Computed values

Calculations on orthorhombic InN5Sc4 (Immm, #71) with DFT (PBEsol) yield an orientationally averaged effective hole mass (harmonic average) of 0.459 m0, a shear modulus (VRH average) of 141.8 GPa, a Young's modulus (Voigt–Reuss–Hill average) of 346.0 GPa, a ν_VRH of 0.220 and an aggregate compressional wave velocity VP of 8.650 km/s. With DFT (PBE), we obtain for rhombohedral K3NbSe4 (R3c, #161) an orientationally averaged effective hole mass (harmonic average) of 1.140 m0. Calculations on an atomically thin sheet of tetragonal LaOI (lanthanum oxide iodide) (P4/nmm, #129) (2 layers) with PBE+D3(BJ) yield an orientationally averaged effective hole mass (harmonic average) of 0.583 m0. Calculations on rhombohedral Au3NbSSe3 (R3m, #160) with DFT (PBE) yield an orientationally averaged effective hole mass (harmonic average) of 0.458 m0, a shear modulus (VRH average) of 17.28 GPa, a Young's modulus (Voigt–Reuss–Hill average) of 43.98 GPa and a frequency of the highest optical mode at Γ in the computed cell of 359.2 cm⁻¹. With DFT (r2SCAN), we obtain for monoclinic AlAs8Ga5In2 (Cm, #8) an orientationally averaged effective hole mass (harmonic average) of 0.112 m0 and an energy relative to the composition-weighted average of InGa3As4 and InAl3As4 in their Amm2 forms of 0.852 meV per atom. Calculations on monoclinic AgKO4Y2 (C2/m, #12) with DFT (PBEsol) yield an orientationally averaged effective hole mass (harmonic average) of 1.798 m0, a shear modulus (VRH average) of 29.78 GPa and a Young's modulus (Voigt–Reuss–Hill average) of 81.13 GPa. With DFT-LDA, we obtain for LaNbN2Cl2 (R3m) an orientationally averaged effective hole mass (harmonic average) of 2.938 m0. With DFT (PBEsol), we obtain for orthorhombic Ag2Cl4LiNa (Pmm2, #25) an orientationally averaged effective hole mass (harmonic average) of 1.212 m0, a shear modulus (VRH average) of 12.26 GPa, a Young's modulus (Voigt–Reuss–Hill average) of 33.34 GPa, a frequency of the highest optical mode at Γ in the computed cell of 231.1 cm⁻¹, an energy relative to the composition-weighted average of NaAgCl2 and LiAgCl2 in their Pmmn forms of 9.697 meV per atom and a ν_VRH of 0.360.